Calculated properties

With r²SCAN, we obtain for arsenic occupying the silicon site at a single Shockley fault with (4,2) stacking on the (0001) plane of C1 Si1 (P63mc) (6H polytype, Zhdanov numbers counted towards the Si face, charge +1) a Bader charge of As (on the site nearest the fault plane) of 1.38 e, a distance from As to its nearest atom (on the site nearest the fault plane) of 1.926 Å, a Bader charge of As (far from the fault) of 1.41 e and a distance from As to its nearest atom (far from the fault) of 1.923 Å. With r²SCAN, we obtain for a vacancy on the Ga sublattice complexed with Sn at the Ga position in As1 Ga1 (charge -2, atom: As with 2 Ga at 2.45 Å and 1 Sn at 2.59 Å, 2.1 Å from the defect) a Bader charge of As (ground state) of -0.45 e and a change in the Bader charge of As (from the perfect crystal) of 0.22 e. Calculations on As on Ru's site at the top of the slip by 1/3[-12-10] on (10-10) in Ru (P63/mmc) with r²SCAN yield a Bader charge of As (on the site nearest the fault plane) of -0.14 e, a distance from As to its nearest atom (on the site nearest the fault plane) of 2.513 Å, a Bader charge of As (far from the fault) of -0.16 e, a distance from As to its nearest atom (far from the fault) of 2.66 Å and a relaxation volume (far from the fault) of 1.3 Å³. Calculations on Mg at the Si position complexed with As at the Si position in α-quartz SiO2 (P3221) (charge -1, atom: As with 4 O at 1.62 to 1.71 Å, part of the defect) with r²SCAN yield a Bader charge of As (ground state) of 2.77 e. With r²SCAN, we obtain for As at the In position in In1 P1 (charge +2, atom: As with 4 P at 2.37 Å, part of the defect) a Bader charge of As (ground state) of 0.28 e. Calculations on a substitutional As dopant complexed with a substitutional As dopant in Ge (at the measured lattice, charge 0, atom: As with 3 Ge at 2.47 Å, part of the defect) with r²SCAN yield a Bader charge of As (ground state) of -0.33 e. Calculations on As at the O position in baddeleyite-type HfO2 (charge +1, on the O site with 3 Hf at 2.04 to 2.14 Å, atom: As with 2 O at 1.98 to 2.49 Å and 3 Hf at 2.50 to 2.61 Å, part of the defect) with r²SCAN yield a Bader charge of As (ground state) of -0.34 e. With r²SCAN, we obtain for As substituting for N at the I2 intrinsic stacking fault on (0001) in Ga1 N1 (P63mc) (charge 0) a Bader charge of As (on the site nearest the fault plane) of -1.00 e, a distance from As to its nearest atom (on the site nearest the fault plane) of 2.249 Å, a Bader charge of As (far from the fault) of -1.02 e, a distance from As to its nearest atom (far from the fault) of 2.251 Å and a relaxation volume (far from the fault) of 17.3 Å³. With r²SCAN, we obtain for As substituting for Re at the I2 intrinsic stacking fault on (0001) in Re (P63/mmc) a Bader charge of As (on the site nearest the fault plane) of -0.40 e, a distance from As to its nearest atom (on the site nearest the fault plane) of 2.795 Å, a Bader charge of As (far from the fault) of -0.45 e, a distance from As to its nearest atom (far from the fault) of 2.771 Å and a relaxation volume (far from the fault) of 0.4 Å³. Calculations on As on In's site in CuAu-I ordered InGaAs2 (P-4m2) (In and Ga in alternate (001) planes (the real alloy is mostly random), charge +2) with r²SCAN yield a Bader charge of As (one atom 0.0 Å from the defect's centre) of 0.07 e, a Bader charge of As (mean over 4 atoms 2.5 Å from the defect's centre) of -0.43 e, a Bader charge of In (mean over 4 atoms 4.2 Å from the defect's centre) of 0.70 e and a Bader charge of Ga (mean over 7 atoms 4.2 Å from the defect's centre) of 0.67 e. Calculations on an As atom (bonded to 3 Ir of the surface) of reacted AsH3 (split into As (on Ir) and 3 × H (on Ir)) on clean Ir(111) surface (coverage 0.98 per nm²) with r2SCAN on r2SCAN+rVV10 geometries (remark: other products may be lower) yield a Bader charge of As (ground state) of 0.33 e, a Bader charge of As (with the core hole, counting its charge) of -0.02 e and an adsorbate's gain of Bader electrons with the core hole (which overstates the charge transfer) of 1.35. Calculations on As at the Al position in Al1 N1 (charge 0, atom: As with 3 N at 1.93 to 1.94 Å, part of the defect) with r²SCAN yield a Bader charge of As (ground state) of 1.26 e. With r2SCAN on r2SCAN+rVV10 geometries, we obtain for an As atom (bonded to 3 Cl) of gaseous arsenic trichloride (AsCl3) (isolated molecule) a Bader charge of As (ground state) of 1.31 e and a Bader charge of As (with the core hole, counting its charge) of 1.21 e. Calculations on As at the Ge position in rutile GeO2 (charge -1, atom: As with 6 O at 2.02 to 2.03 Å, part of the defect) with r²SCAN yield a Bader charge of As (ground state) of 1.92 e. Calculations on As substituting for S at the I2 intrinsic stacking fault on (0001) in Cd1 S1 (P63mc) (charge -1) with r²SCAN yield a Bader charge of As (on the site nearest the fault plane) of -0.78 e, a distance from As to its nearest atom (on the site nearest the fault plane) of 2.535 Å, a Bader charge of As (far from the fault) of -0.79 e and a distance from As to its nearest atom (far from the fault) of 2.537 Å.